DFT results

- TS1 for Si-O cleavage of SiH(GeH3)2-OH (SiGe cluster model) by aqueous F⁻, 3 further explicit waters, etchant at 1 mol/L, associative path; at this point: Si-F forms: B3LYP-D4/C-PCM interatomic distance r(Si-O) for the bond to the departing group 1.683 Å, magnitude of the imaginary vibrational frequency 117 1/cm, forming Si–F bond distance 2.154 Å, forming bond–leaving group bond angle 82 deg
- amorphous gallium zinc oxide with an atomic Ga:Zn ratio of 2:1, Ga atom (bonded to 4 O; 2.56 Å from the defect) at interstitial H (charge +1; as a hydroxyl; nearest metals Ga at 2.5 Å, Ga at 2.6 Å, Ga at 2.7 Å, Zn at 2.9 Å and Ga at 2.9 Å): LAK on r2SCAN geometries (remark: such values missed their lab check; a learned potential made the glass; includes a lasting rearrangement of the glass) quadrupole interaction constant C_Q of the ⁷¹Ga nucleus 19.2 MHz